formula, system, theory, unit cell dimension a [Å], cell parameter along the b axis [Å], mean nearest-neighbour (NN) spacing [Å], distance between the outermost atomic planes [Å], avg. distance from S to its 3 NNs [Å]
NbWS4, sheet, DFT (LDA), 3.217, 5.585, 2.401, 3.116, 2.416